DFT results

* gas-phase dissociation SiF(OMe)⁻ → Si(OMe)⁻ + F: ωB97M-V//ωB97X-D3(BJ) (remark: not checked against measurements; the ion is at best metastable) dissociation energy at 0 K 6.10 eV
* intermediate in the aqueous cleavage of the Si-C bond of Si(CH3)3-CH3 (a cluster model of a low-k organosilicate) by HF, 3 further explicit waters, etchant at 1 mol/L, direct path with no adduct; at this point: with the bond whole: ωB97M-V/SMD//B3LYP-D4 Si-C Wiberg bond order (bond to the leaving group) 0.17, intrinsic atomic orbital charge on the central Si 1.56 e, intrinsic atomic orbital charge on the leaving C -0.67 e
* C (Fd-3m), interstitial Li: r²SCAN (remark: this charge state isn't settled) Bader charge of the Li atom (defect charge -1) 0.80 e
* H-transfer step from adsorbed CH2NH to the Rh(111) surface, CH2NH* → CHNH* + H*: optB88-vdW//rev-vdW-DF2 (remark: the same calculation in rev-vdW-DF2 missed its lab check) activation barrier from the adsorbed reactant 0.53 eV, energy of the transition state relative to the gas-phase reactant -1.11 eV
* am-InGaZnO4 with a surface OH concentration of 6.9 per nm², surface O atom (bonded to Zn and Ga, and to B of the adsorbate; 0.5 Å below the adsorbate-free surface's top heavy atom) beside intact adsorbed BF3, at a coverage of 0.86/nm²: HSE06 ΔSCF on r²SCAN+rVV10 geometries (remark: its lab check passed, but had no case like this; one small patch, and a learned potential made the glass; the surface is metastable, as it has a lower form; partly dissociated, with a bond stretched by over 18%; a bond of the surface opens) core-level O 1s binding energy (from the vacuum level of the adsorbate-free surface, calibrated to one measured line) 536.09 eV, core-level O 1s binding-energy shift (relative to the substrate's own line) 1.55 eV
* c-elemental silicon, substitutional copper atom (Cu_Si), charge -1, atom: Si with 1 Cu at 2.27 Å and 3 Si at 2.32 to 2.37 Å, 2.3 Å from the defect: r²SCAN ΔSCF (remark: such values missed their lab check; the ground state's spin is unsure; one k-point can split like atoms by about 0.3 eV; the frozen core may make Si's shifts 10 to 20% too large) core-level Si 2p binding-energy shift (relative to the perfect crystal) -0.99 eV, initial-state part of the Si 2p shift (relative to the perfect crystal) -0.85 eV, final-state (screening) part of the Si 2p shift (relative to the perfect crystal) -0.14 eV
* monoclinic HfO2 (P21/c), F on O's site next to interstitial F, charge -1, spin 1/2, on the O site with 3 Hf at a mean 2.08 Å, about C1 symmetry, nucleus: Hf with 7 O at 2.05 to 2.26 Å, 3.42 Å from the atom with the most spin: r²SCAN on HSE06 geometries net spin on the atom (in its Voronoi cell) 0.018 electrons
* monoclinic gallia, titanium-carbon pair (Ti_Ga–C_O), charge -1, at a 4-fold site of O and a 6-fold site of Ga, C1 symmetry, atom: the defect's C, with 3 Ga and 1 Ti as neighbours: r²SCAN on-site force constant (stiffest axis, with all other atoms held) 34.6 eV/Å², on-site force constant (middle axis, with all other atoms held) 19.9 eV/Å², on-site force constant (softest axis, with all other atoms held) 15.8 eV/Å²
* Rh on W's site in amorphous Ta40W35Si25, mean over sites: RPBE on r²SCAN geometries (remark: not checked against measurements; a learned potential made the glass; only 2 sites gave a value) substitution energy (against bulk Rh and bulk W) -1.11 eV
* homogeneous gas reaction in which MoO2Cl2 and Al(CH3)3 swap ligands to yield MoO2(CH3)Cl and Al(CH3)2Cl: PBE0-D3(BJ)//ωB97X-D3(BJ) (remark: not checked against measurements) reaction enthalpy at 298 K -51.8 kJ/mol
* single Ti atom on suspended h-BN monolayer containing one Stone-Wales (5-7-7-5) defect, at the minimum-energy position: r²SCAN+rVV10 (remark: the atom heals the defect) height above the sheet's mid-plane -2.05 Å, Bader charge of Ti 0.37 e, Hirshfeld moment of Ti 3.23 μB, net spin moment 4 μB, shortest Ti-N distance 2.49 Å, shortest Ti-B distance 2.51 Å
* SiC (4H polytype, (0001) surface, one H bound to each top Si), tetrakis(dimethylamido)hafnium adsorbed, 0.98 nm² supercell: transition-state theory on HSE06-D3(BJ)//r²SCAN+rVV10 (remark: not checked against measurements; on the hexagonally stacked one of this polytype's two terraces) log10 of the rate constant of molecular desorption in s⁻¹ (150 °C) 10.8, log10 of the rate constant of molecular desorption in s⁻¹ (250 °C) 12.4
* reaction Ta((CH3)3CN)(N(CH3)2)(NH3)* → Ta((CH3)3CN)(NH3)* + N(CH3)2* on N-terminated ε-TaN(10-11): optB88-vdW//rev-vdW-DF2 (remark: the same calculation in rev-vdW-DF2 missed its lab check) activation barrier from the adsorbed reactant 0.85 eV
* reaction CH3C(C)CHC(C)CH2* + O* → CH3C(C)CHC(C)CH* + OH* on the Ru(0001) surface: r²SCAN+rVV10//rev-vdW-DF2 (remark: not checked against measurements) reaction energy (each species adsorbed separately) 1.01 eV
* gas-phase dissociative ionization e⁻ + Ga(OiPr)2 → Ga(OiPr)⁺ + OiPr + 2 e⁻: ωB97M-V//ωB97X-D3(BJ) (remark: not checked against measurements) thermochemical threshold energy at 0 K 10.35 eV
* gas-phase reaction B(NEtMe)3 + HF → BF(NEtMe)2 + HNEtMe: transition-state theory on ωB97M-V//PBE0-D3(BJ) (remark: not checked against measurements; the barrier from the reactants' complex may be much higher) log10 of the rate per molecule in s⁻¹ under 100 Pa of the co-reactant (200 °C) -2.1, log10 of the rate per molecule in s⁻¹ under 100 Pa of the co-reactant (300 °C) -1.3, log10 of the rate per molecule in s⁻¹ under 100 Pa of the co-reactant (400 °C) -0.7
* B-tantalum(V) oxide, cadmium on the tantalum site (Cd_Ta): r²SCAN distance from the Cd atom to its nearest neighbour, O (charge -2) 2.15 Å, displacement of the Cd atom from the lattice site (charge -2) 0.09 Å, distance from the Cd atom to its nearest neighbour, O (charge -3) 2.13 Å, displacement of the Cd atom from the lattice site (charge -3) 0.08 Å
* amorphous TiO2 film surface with an areal OH density of 4.1/nm², reaction O-H* + Ru(tmm)(CO)3 → O-Ru(CO)3(tmm·H)* (Ru(tmm)(CO)3 = tricarbonyl(trimethylenemethane)ruthenium) at a full inhibitor layer of acetylacetone (enol) (bound by Hacac + OH* → C5H7O2* + H2O; 2.0 per nm²), less one molecule per cell,, supercell area 1.46 nm², p_gas = 10 Pa: transition-state theory on r²SCAN+rVV10 (remark: not checked against measurements; one patch of a glass that a learned potential made; the product can fall back, so it assumes a further step that takes 1 s; with estimated vibrations) log10 of the net rate per site in s⁻¹, ignoring competing reactions (150 °C) -9.1, log10 of the net rate per site in s⁻¹, ignoring competing reactions (250 °C) -10.0, log10 of the net rate per site in s⁻¹, ignoring competing reactions (350 °C) -10.6
* Pca2_1 Hf0.5Zr0.5O2:Ge with 6.25% Ge on the cation sublattice and 1.56% uncompensated O vacancies on the O sublattice, cell and ions relaxed to zero stress, single Hf15Zr15Ge2O63 SQS cell: r²SCAN+rVV10 volume per cation site 33.52 Å³, mean polar displacement of the anions from their fluorite sites 0.247 Å
* reactant complex of the gas-phase reaction Ti(N(CH3)2)4 + Si(OH)(NH2)3 → Ti(OSi(NH2)3)(N(CH3)2)3 + HN(CH3)2, singlet; second reactant: a molecular model of a silanol on nitride; surface modeled: silicon nitride: PBE0-D3(BJ)//ωB97X-D3(BJ) (remark: not checked against measurements) enthalpy at 298 K relative to the separated reactants -38.4 kJ/mol
* α-quartz silicon dioxide (#154), hydrogen-magnesium pair (H_i–Mg_Si), spin-polarized, total moment 0 μB at charge state +1 and 1 μB at charge state 0, not the lowest-energy structure but a metastable one at charge state +1: r²SCAN (remark: it has rearranged away from the named sites; such energies were too low in their lab check) vertical emission energy if radiative (electron capture at charge +1) 1.53 eV, vertical photoionization energy (hole release from charge +1) 5.07 eV
* SiCl⁻ + SH dissociation channel of gas-phase SiCl(SH)⁻: ωB97M-V//ωB97X-D3(BJ) (remark: not checked against measurements) dissociation energy at 0 K 3.45 eV
* HF-induced splitting of the Si–N bond in a water-solvated silicon nitride cluster (Si(NH2)3-NH2), associative attack at 1 molar etchant, with 3 more water molecules included explicitly: r²SCAN-D4/SMD//B3LYP-D4 (remark: this method missed its lab check; the change with temperature is unreliable; ωB97M-V's Si-N barriers are far below those from measured etch rates) log10 of the Eyring rate per bond in s⁻¹ (80 °C, 1 mol/L of etchant) 10.0
* gaseous BHCl2, name: dichloroborane: ωB97M-V without VV10//ωB97X-D3(BJ) (remark: not checked against measurements) mean static electronic polarizability 6.42 Å³